Computed values

A Ti-on-Ge substitution in orthorhombic germanium monoselenide was studied in DD-RSH-CAM, where its nearest-neighbour Ti–Se distance, charge state +1 equals 2.56 Å, its off-centre displacement of the Ti atom at charge +1 equals 0.50 Å, its nearest-neighbour Ti–Se distance, charge state 0 equals 2.65 Å and its off-centre displacement of the Ti atom at charge 0 equals 0.62 Å.